Simulation summary

## bare NiSi(010), in the setting Pnma, whose b is the shortest axis, surface Ni atom (bonded to 4 Si, and to Cl of the adsorbate; 0.2 Å above the adsorbate-free surface's top heavy atom; one of 2 alike) beside intact adsorbed SiMeCl3, coverage 0.89 per nm²
PBEsol ΔSCF on r2SCAN+rVV10 geometries results
remark: its lab check passed, but had no case like this; the thin slab distorts; the surface is metastable, as it has a lower form; its calibration, in a metal, may not carry over; at best metastable, as a reacted form is lower
core-level Ni 2p3/2 binding energy (from the Fermi level, calibrated to one measured line): 852.83 eV